Relaxed structures from a DFT study of the Zn vacancy at the threading edge (a-type) dislocation in ZnO (P63mc)

They can include metastable forms and reference structures, such as a clean host or a free molecule. Learned potentials proposed many of the starting structures, and made any amorphous part.

The defect in the dipole's cell (O340Zn339, charge +2), relaxed in r2SCAN:
679
Lattice="27.3351 0 0 1.646 28.0585 -0.0001 0 0 10.4225" pbc="T T T"
Zn 18.108 8.412 0.002
Zn 14.92 8.467 0.001
Zn 21.299 8.47 0
Zn 8.758 8.845 0
Zn 2.975 9.229 0.009
Zn 5.894 9.189 0.013
Zn 16.543 11.26 0.015
Zn 19.663 11.26 0.015
Zn 13.48 11.449 0.006
Zn 22.729 11.45 0.005
Zn 10.47 11.683 0.002
Zn 25.736 11.698 0
Zn 1.358 11.987 0.004
Zn 7.515 11.959 0.005
Zn 4.447 12.111 0.015
Zn 18.097 14.035 0.044
Zn 21.128 14.248 0.01
Zn 15.068 14.255 0.011
Zn 12.069 14.526 0.002
Zn 24.126 14.531 0.001
Zn 9.073 14.756 0.006
Zn 27.125 14.772 0.005
Zn 2.873 14.921 0.01
Zn 6.004 14.914 0.01
Zn 16.665 17.011 -0.001
Zn 13.703 17.356 0.029
Zn 22.478 17.351 0.028
Zn 10.681 17.561 0.008
Zn 25.504 17.566 0.006
Zn 1.274 17.712 0.006
Zn 7.587 17.708 0.007
Zn 4.433 17.76 0.005
Zn 14.599 22.925 0.016
Zn 21.544 22.897 0.016
O 2.97 9.268 1.949
O 16.65 17.077 1.938
O 19.534 17.063 1.936
O 15.515 20.121 1.875
O 20.655 20.103 1.869
O 12.436 20.337 1.945
O 23.735 20.322 1.942
O 18.068 22.752 1.945
O 13.034 0.249 1.979
O 16.418 0.171 1.978
O 19.805 0.194 1.977
O 23.236 0.315 1.977
O 9.614 0.425 1.982
O 26.69 0.496 1.979
O 2.788 0.642 1.986
O 6.186 0.616 1.987
O 14.738 2.917 1.977
O 18.111 2.885 1.975
O 21.498 2.937 1.976
O 11.35 3.032 1.98
O 24.923 3.072 1.979
O 7.925 3.236 1.989
O 1.04 3.28 1.989
O 4.483 3.45 2.006
O 16.445 5.63 1.976
O 19.781 5.634 1.975
O 13.108 5.708 1.978
O 23.136 5.72 1.977
O 9.744 5.867 1.984
O 26.529 5.893 1.983
O 2.654 6.201 2.005
O 6.306 6.152 2.003
O 18.108 8.427 1.975
O 14.922 8.484 1.975
O 21.298 8.486 1.974
O 11.788 8.644 1.974
O 24.438 8.653 1.972
O 8.746 8.857 1.971
O 27.477 8.883 1.968
O 5.908 9.233 1.955
O 16.552 11.289 1.978
O 19.655 11.288 1.977
O 13.489 11.463 1.974
O 22.721 11.463 1.973
O 10.475 11.693 1.973
O 25.734 11.707 1.971
O 1.349 12.002 1.963
O 7.526 11.977 1.966
O 4.447 12.123 1.969
O 18.097 14.107 1.994
O 15.08 14.275 1.972
O 21.117 14.267 1.97
O 12.082 14.533 1.973
O 24.115 14.535 1.971
O 9.086 14.766 1.971
O 27.114 14.78 1.969
O 2.869 14.922 1.971
O 6.009 14.917 1.972
O 13.698 17.36 1.988
O 22.486 17.351 1.986
O 10.679 17.568 1.972
O 25.508 17.57 1.97
O 1.276 17.709 1.969
O 7.588 17.706 1.97
O 4.434 17.754 1.97
O 26.912 20.449 1.96
O 2.809 20.521 1.965
O 6.052 20.525 1.966
O 9.273 20.458 1.963
O 21.525 22.837 2.002
O 14.617 22.869 2.002
O 11.163 23.102 1.975
O 25.002 23.062 1.972
O 7.788 23.221 1.972
O 28.401 23.199 1.97
O 4.432 23.253 1.971
O 16.375 25.528 1.985
O 19.756 25.506 1.984
O 23.185 25.621 1.979
O 12.956 25.685 1.981
O 26.643 25.804 1.974
O 2.734 25.938 1.976
O 9.525 25.879 1.978
O 6.129 25.965 1.978
Zn 16.417 2.049 2.593
Zn 13.02 2.13 2.594
Zn 19.815 2.072 2.593
Zn 23.239 2.196 2.594
Zn 9.595 2.31 2.596
Zn 26.691 2.378 2.597
Zn 2.795 2.532 2.602
Zn 6.161 2.508 2.601
Zn 14.761 4.785 2.599
Zn 18.114 4.753 2.598
Zn 21.475 4.806 2.598
Zn 11.396 4.9 2.6
Zn 24.864 4.94 2.6
Zn 0.972 5.146 2.609
Zn 7.979 5.104 2.608
Zn 4.477 5.346 2.618
Zn 16.5 7.489 2.609
Zn 19.719 7.492 2.608
Zn 13.308 7.56 2.608
Zn 22.917 7.57 2.607
Zn 10.194 7.688 2.608
Zn 26.037 7.707 2.606
Zn 1.71 7.896 2.608
Zn 7.177 7.867 2.61
Zn 14.963 10.333 2.615
Zn 18.103 10.275 2.617
Zn 21.246 10.335 2.614
Zn 11.9 10.497 2.61
Zn 24.314 10.505 2.609
Zn 8.893 10.709 2.606
Zn 27.32 10.733 2.604
Zn 2.928 11.095 2.62
Zn 5.947 11.066 2.622
Zn 16.526 13.125 2.624
Zn 19.667 13.124 2.624
Zn 13.486 13.315 2.609
Zn 22.715 13.314 2.608
Zn 10.494 13.552 2.606
Zn 25.708 13.565 2.605
Zn 1.369 13.848 2.614
Zn 7.498 13.825 2.614
Zn 4.438 13.965 2.621
Zn 18.088 15.932 2.626
Zn 15.065 16.115 2.622
Zn 21.121 16.105 2.62
Zn 12.1 16.391 2.616
Zn 24.089 16.393 2.614
Zn 9.084 16.624 2.61
Zn 27.108 16.637 2.608
Zn 2.868 16.78 2.611
Zn 5.996 16.774 2.612
Zn 13.899 19.234 2.588
Zn 22.271 19.223 2.584
Zn 10.818 19.436 2.593
Zn 25.36 19.438 2.589
Zn 1.211 19.578 2.593
Zn 4.431 19.623 2.596
Zn 7.645 19.574 2.595
Zn 16.389 21.818 2.615
Zn 19.742 21.787 2.618
Zn 12.838 22.183 2.573
Zn 23.312 22.165 2.57
Zn 9.448 22.326 2.584
Zn 26.731 22.318 2.581
Zn 2.761 22.394 2.587
Zn 6.102 22.397 2.589
Zn 18.061 24.624 2.572
Zn 21.492 24.725 2.58
Zn 14.634 24.76 2.581
Zn 24.956 24.942 2.584
Zn 11.196 24.983 2.586
Zn 4.437 25.13 2.591
Zn 7.807 25.099 2.591
Zn 28.386 25.078 2.587
Zn 16.355 27.415 2.59
Zn 19.761 27.392 2.59
Zn 23.191 27.508 2.589
Zn 12.933 27.575 2.59
Zn 26.649 27.687 2.59
Zn 2.748 27.823 2.593
Zn 6.127 27.848 2.596
Zn 9.504 27.766 2.592
Zn 19.446 18.835 2.673
Zn 16.731 18.853 2.67
Zn 4.427 8.373 2.777
O 18.096 20.234 2.996
O 16.417 2.07 4.582
O 19.814 2.097 4.582
O 13.019 2.152 4.584
O 23.241 2.231 4.581
O 9.591 2.339 4.588
O 26.694 2.41 4.588
O 2.793 2.546 4.597
O 6.162 2.523 4.597
O 14.762 4.804 4.581
O 18.113 4.774 4.579
O 21.474 4.829 4.58
O 11.395 4.921 4.585
O 24.866 4.968 4.583
O 7.971 5.13 4.598
O 0.981 5.175 4.598
O 4.478 5.326 4.621
O 16.498 7.498 4.577
O 19.719 7.503 4.576
O 13.305 7.564 4.575
O 22.919 7.578 4.574
O 10.186 7.691 4.573
O 26.044 7.712 4.571
O 1.706 7.903 4.567
O 7.173 7.873 4.571
O 4.42 8.089 4.616
O 14.953 10.325 4.579
O 18.103 10.274 4.581
O 21.254 10.328 4.579
O 11.88 10.48 4.577
O 24.333 10.489 4.575
O 8.876 10.703 4.576
O 27.336 10.729 4.573
O 2.95 11.046 4.569
O 5.923 11.012 4.573
O 16.517 13.104 4.584
O 19.674 13.104 4.584
O 13.451 13.279 4.575
O 22.748 13.279 4.573
O 10.473 13.536 4.578
O 25.727 13.55 4.576
O 1.389 13.82 4.574
O 7.477 13.795 4.577
O 4.436 13.934 4.577
O 18.087 15.88 4.578
O 15.01 16.041 4.577
O 21.175 16.033 4.574
O 12.087 16.375 4.585
O 24.101 16.378 4.583
O 9.068 16.601 4.579
O 27.122 16.615 4.577
O 2.874 16.758 4.577
O 5.989 16.752 4.577
O 16.514 18.694 4.618
O 19.662 18.681 4.619
O 13.805 19.223 4.561
O 22.368 19.214 4.556
O 10.774 19.415 4.572
O 25.405 19.418 4.569
O 1.228 19.563 4.572
O 4.431 19.611 4.573
O 7.628 19.558 4.573
O 12.788 22.185 4.582
O 23.364 22.171 4.58
O 9.432 22.33 4.578
O 26.747 22.324 4.576
O 2.764 22.4 4.576
O 6.098 22.402 4.577
O 18.061 24.594 4.592
O 14.614 24.815 4.582
O 21.513 24.787 4.58
O 11.186 25.01 4.581
O 24.966 24.975 4.579
O 4.437 25.149 4.579
O 7.803 25.118 4.58
O 28.389 25.101 4.578
O 16.357 27.427 4.588
O 19.758 27.405 4.587
O 23.198 27.55 4.581
O 12.926 27.611 4.584
O 26.652 27.722 4.581
O 2.748 27.847 4.585
O 9.501 27.791 4.586
O 6.125 27.869 4.587
O 16.21 21.905 4.65
O 19.932 21.887 4.657
Zn 18.093 19.843 4.965
Zn 16.417 0.186 5.2
Zn 19.801 0.211 5.196
Zn 13.036 0.263 5.196
Zn 23.239 0.347 5.196
Zn 9.609 0.449 5.197
Zn 26.693 0.523 5.198
Zn 6.184 0.627 5.2
Zn 2.787 0.653 5.2
Zn 14.738 2.926 5.199
Zn 18.11 2.896 5.199
Zn 21.497 2.95 5.196
Zn 11.351 3.041 5.197
Zn 24.925 3.09 5.196
Zn 7.921 3.248 5.198
Zn 1.044 3.295 5.198
Zn 4.482 3.428 5.204
Zn 16.445 5.626 5.2
Zn 19.781 5.631 5.199
Zn 13.106 5.7 5.196
Zn 23.139 5.714 5.193
Zn 9.733 5.855 5.187
Zn 26.543 5.885 5.183
Zn 2.693 6.213 5.168
Zn 6.274 6.153 5.174
Zn 18.108 8.408 5.213
Zn 14.92 8.461 5.212
Zn 21.299 8.465 5.211
Zn 11.789 8.619 5.21
Zn 24.435 8.628 5.208
Zn 8.757 8.843 5.21
Zn 27.462 8.873 5.209
Zn 2.975 9.228 5.22
Zn 5.894 9.188 5.225
Zn 16.543 11.251 5.227
Zn 19.663 11.251 5.227
Zn 13.472 11.427 5.218
Zn 22.738 11.428 5.217
Zn 10.468 11.678 5.211
Zn 25.739 11.693 5.21
Zn 1.359 11.985 5.215
Zn 7.513 11.956 5.216
Zn 4.447 12.108 5.226
Zn 18.096 14.038 5.227
Zn 15.038 14.206 5.232
Zn 21.158 14.198 5.231
Zn 12.062 14.517 5.211
Zn 24.134 14.52 5.21
Zn 9.067 14.753 5.215
Zn 27.13 14.769 5.214
Zn 2.875 14.919 5.22
Zn 6.002 14.912 5.221
Zn 13.681 17.368 5.189
Zn 22.503 17.361 5.188
Zn 10.656 17.567 5.215
Zn 25.53 17.571 5.213
Zn 1.286 17.714 5.215
Zn 7.575 17.709 5.216
Zn 4.433 17.762 5.216
Zn 12.362 20.368 5.221
Zn 23.81 20.357 5.219
Zn 2.817 20.54 5.208
Zn 6.044 20.542 5.209
Zn 9.242 20.478 5.211
Zn 26.943 20.472 5.208
Zn 18.07 22.708 5.239
Zn 14.553 22.946 5.196
Zn 21.593 22.922 5.197
Zn 11.141 23.142 5.202
Zn 25.023 23.108 5.201
Zn 7.78 23.248 5.201
Zn 28.408 23.23 5.199
Zn 4.431 23.278 5.2
Zn 16.381 25.53 5.192
Zn 19.751 25.51 5.192
Zn 12.945 25.724 5.197
Zn 23.196 25.667 5.197
Zn 26.649 25.841 5.198
Zn 9.519 25.907 5.199
Zn 2.736 25.964 5.198
Zn 6.127 25.987 5.199
Zn 16.599 16.915 5.28
Zn 19.586 16.9 5.279
Zn 15.389 20.166 5.26
Zn 20.786 20.154 5.261
O 18.095 20.001 6.869
O 16.418 0.173 7.189
O 19.807 0.197 7.187
O 13.032 0.252 7.189
O 23.241 0.322 7.187
O 9.609 0.431 7.192
O 26.692 0.498 7.191
O 2.788 0.643 7.198
O 6.184 0.618 7.198
O 14.738 2.917 7.188
O 18.11 2.886 7.187
O 21.499 2.937 7.187
O 11.349 3.032 7.191
O 24.925 3.074 7.19
O 7.923 3.238 7.2
O 1.041 3.281 7.2
O 4.483 3.451 7.217
O 16.445 5.629 7.187
O 19.781 5.633 7.187
O 13.108 5.707 7.189
O 23.136 5.719 7.188
O 9.743 5.866 7.196
O 26.53 5.893 7.194
O 2.654 6.201 7.216
O 6.305 6.152 7.215
O 18.108 8.424 7.187
O 14.921 8.48 7.186
O 21.299 8.482 7.185
O 11.787 8.64 7.186
O 24.439 8.649 7.184
O 8.745 8.855 7.182
O 27.477 8.882 7.179
O 5.907 9.232 7.166
O 2.97 9.267 7.16
O 16.55 11.281 7.189
O 19.657 11.28 7.189
O 13.485 11.453 7.187
O 22.725 11.453 7.186
O 10.473 11.69 7.184
O 25.735 11.703 7.182
O 1.35 12.001 7.174
O 7.525 11.976 7.177
O 4.447 12.122 7.181
O 18.097 14.085 7.179
O 21.129 14.246 7.193
O 15.068 14.255 7.195
O 12.079 14.525 7.185
O 24.118 14.528 7.183
O 9.083 14.763 7.182
O 27.117 14.777 7.18
O 2.87 14.922 7.183
O 6.009 14.916 7.184
O 16.626 17.022 7.236
O 19.559 17.006 7.234
O 22.503 17.348 7.167
O 13.682 17.357 7.17
O 10.667 17.569 7.183
O 25.521 17.571 7.182
O 1.281 17.71 7.181
O 7.583 17.707 7.182
O 4.434 17.756 7.182
O 15.392 20.19 7.234
O 20.784 20.175 7.234
O 12.397 20.342 7.193
O 23.775 20.327 7.19
O 2.814 20.524 7.18
O 6.048 20.527 7.181
O 9.255 20.463 7.182
O 26.931 20.455 7.179
O 18.068 22.763 7.228
O 14.566 22.928 7.186
O 21.577 22.899 7.187
O 11.152 23.11 7.188
O 25.012 23.071 7.185
O 7.784 23.225 7.184
O 28.405 23.203 7.182
O 4.432 23.256 7.183
O 16.371 25.532 7.188
O 19.761 25.511 7.188
O 23.198 25.64 7.189
O 12.944 25.702 7.191
O 26.647 25.808 7.186
O 2.735 25.941 7.188
O 9.521 25.884 7.19
O 6.128 25.968 7.189
Zn 16.743 18.89 7.646
Zn 19.436 18.871 7.639
Zn 16.278 21.942 7.733
Zn 19.854 21.914 7.727
Zn 13.019 2.132 7.806
Zn 16.417 2.051 7.806
Zn 19.815 2.075 7.805
Zn 23.241 2.201 7.806
Zn 9.593 2.314 7.809
Zn 26.692 2.38 7.809
Zn 2.795 2.533 7.814
Zn 6.16 2.51 7.813
Zn 14.761 4.785 7.811
Zn 18.114 4.753 7.81
Zn 21.475 4.806 7.81
Zn 11.396 4.9 7.812
Zn 24.865 4.941 7.812
Zn 0.973 5.146 7.822
Zn 7.978 5.105 7.82
Zn 4.476 5.346 7.83
Zn 16.499 7.487 7.821
Zn 19.719 7.491 7.82
Zn 13.308 7.557 7.821
Zn 22.917 7.568 7.819
Zn 10.192 7.686 7.821
Zn 26.039 7.705 7.82
Zn 1.71 7.895 7.82
Zn 7.176 7.867 7.822
Zn 14.962 10.327 7.829
Zn 18.103 10.272 7.831
Zn 21.247 10.33 7.828
Zn 11.895 10.491 7.824
Zn 24.319 10.498 7.823
Zn 8.891 10.707 7.817
Zn 27.322 10.731 7.816
Zn 2.929 11.094 7.832
Zn 5.946 11.064 7.834
Zn 16.53 13.117 7.836
Zn 19.663 13.117 7.835
Zn 13.473 13.299 7.828
Zn 22.728 13.298 7.827
Zn 10.488 13.548 7.817
Zn 25.714 13.56 7.816
Zn 1.372 13.845 7.825
Zn 7.496 13.822 7.826
Zn 4.438 13.963 7.833
Zn 15.014 16.091 7.831
Zn 21.173 16.08 7.831
Zn 12.088 16.386 7.811
Zn 24.102 16.387 7.81
Zn 9.075 16.619 7.82
Zn 27.118 16.632 7.819
Zn 2.871 16.778 7.823
Zn 5.993 16.772 7.824
Zn 13.826 19.196 7.84
Zn 22.349 19.184 7.842
Zn 10.782 19.429 7.819
Zn 25.397 19.431 7.818
Zn 1.224 19.575 7.814
Zn 4.431 19.622 7.815
Zn 7.633 19.571 7.816
Zn 12.824 22.191 7.792
Zn 23.326 22.173 7.789
Zn 9.442 22.331 7.801
Zn 26.738 22.324 7.798
Zn 2.762 22.398 7.803
Zn 6.1 22.4 7.804
Zn 18.062 24.66 7.806
Zn 14.62 24.801 7.804
Zn 21.508 24.768 7.805
Zn 24.961 24.949 7.801
Zn 11.191 24.991 7.803
Zn 4.437 25.133 7.805
Zn 7.804 25.102 7.805
Zn 28.388 25.082 7.802
Zn 16.354 27.421 7.8
Zn 19.763 27.398 7.8
Zn 23.198 27.523 7.802
Zn 12.927 27.588 7.803
Zn 26.651 27.691 7.803
Zn 2.749 27.824 7.806
Zn 6.126 27.849 7.809
Zn 9.502 27.77 7.806
Zn 18.088 15.89 7.856
Zn 4.427 8.371 7.989
O 17.321 18.809 9.69
O 18.856 18.801 9.686
O 16.417 2.072 9.794
O 19.816 2.099 9.793
O 13.018 2.153 9.796
O 23.241 2.228 9.794
O 9.591 2.336 9.801
O 26.693 2.406 9.8
O 2.792 2.543 9.809
O 6.163 2.519 9.81
O 14.761 4.806 9.793
O 18.114 4.775 9.791
O 21.475 4.831 9.791
O 11.395 4.923 9.796
O 24.866 4.967 9.795
O 7.972 5.13 9.81
O 0.98 5.174 9.81
O 4.478 5.325 9.833
O 16.498 7.501 9.789
O 19.719 7.506 9.788
O 13.305 7.568 9.787
O 22.918 7.581 9.786
O 10.189 7.695 9.786
O 26.04 7.716 9.784
O 1.705 7.904 9.779
O 7.175 7.874 9.783
O 4.42 8.089 9.829
O 14.954 10.331 9.792
O 18.103 10.279 9.794
O 21.254 10.335 9.791
O 11.889 10.492 9.791
O 24.323 10.502 9.79
O 8.879 10.706 9.788
O 27.332 10.733 9.785
O 2.949 11.048 9.781
O 5.924 11.014 9.785
O 16.522 13.113 9.795
O 19.67 13.113 9.794
O 13.479 13.31 9.794
O 22.72 13.311 9.792
O 10.484 13.543 9.789
O 25.716 13.558 9.788
O 1.383 13.825 9.787
O 7.482 13.8 9.789
O 4.436 13.937 9.789
O 18.088 15.858 9.799
O 15.084 16.117 9.793
O 21.099 16.11 9.792
O 12.129 16.388 9.787
O 24.057 16.392 9.786
O 9.089 16.607 9.791
O 27.101 16.621 9.789
O 2.867 16.763 9.789
O 5.995 16.757 9.79
O 14.117 19.182 9.805
O 22.051 19.173 9.804
O 10.889 19.412 9.797
O 25.289 19.415 9.796
O 1.188 19.565 9.791
O 4.431 19.613 9.791
O 7.668 19.56 9.793
O 16.272 21.946 9.763
O 19.866 21.928 9.759
O 23.314 22.148 9.795
O 12.838 22.163 9.797
O 9.453 22.317 9.792
O 26.727 22.312 9.79
O 2.759 22.394 9.789
O 6.104 22.396 9.79
O 18.061 24.636 9.806
O 14.622 24.799 9.805
O 21.505 24.77 9.805
O 11.195 24.99 9.797
O 24.956 24.954 9.795
O 4.436 25.141 9.793
O 7.807 25.107 9.794
O 28.384 25.09 9.792
O 16.354 27.433 9.797
O 19.762 27.412 9.796
O 23.197 27.541 9.795
O 12.926 27.603 9.798
O 26.65 27.712 9.794
O 2.747 27.84 9.797
O 9.503 27.782 9.799
O 6.126 27.862 9.8
Zn 16.417 0.187 10.41
Zn 19.804 0.213 10.409
Zn 13.034 0.265 10.409
Zn 23.238 0.343 10.409
Zn 9.61 0.445 10.41
Zn 26.691 0.517 10.409
Zn 2.787 0.648 10.411
Zn 6.186 0.622 10.411
Zn 14.737 2.927 10.411
Zn 18.111 2.897 10.41
Zn 11.349 3.042 10.409
Zn 21.498 2.951 10.408
Zn 24.925 3.089 10.408
Zn 7.921 3.247 10.41
Zn 1.043 3.294 10.409
Zn 4.482 3.426 10.415
Zn 16.445 5.629 10.412
Zn 19.782 5.633 10.411
Zn 13.105 5.704 10.408
Zn 23.139 5.718 10.405
Zn 9.733 5.859 10.398
Zn 26.542 5.888 10.395
Zn 2.692 6.213 10.38
Zn 6.274 6.154 10.385
Zn 11.793 8.627 10.421
Zn 24.432 8.637 10.419
Zn 27.461 8.875 10.421
Zn 19.517 17.002 10.42
Zn 15.727 20.193 10.375
Zn 20.431 20.179 10.372
Zn 12.543 20.315 10.407
Zn 23.625 20.303 10.405
Zn 2.798 20.531 10.416
Zn 6.062 20.533 10.418
Zn 9.313 20.458 10.417
Zn 26.872 20.452 10.415
Zn 18.073 22.71 10.377
Zn 11.175 23.111 10.411
Zn 24.989 23.076 10.41
Zn 7.795 23.233 10.412
Zn 28.394 23.215 10.41
Zn 4.431 23.268 10.411
Zn 16.381 25.539 10.413
Zn 19.751 25.519 10.414
Zn 12.95 25.714 10.412
Zn 23.191 25.656 10.412
Zn 26.641 25.827 10.408
Zn 9.527 25.894 10.409
Zn 2.733 25.955 10.409
Zn 6.13 25.979 10.41
